DFT results

La₂Pd₃AgP₄ (P-4m2, no. 115), Pd_Ag[0] defect, 40-atom host supercell, chemical potentials taken from the elemental phases by optB86b-vdW (remark: doubtful: it includes the strain energy of another functional's geometry) => E_f -1.03 eV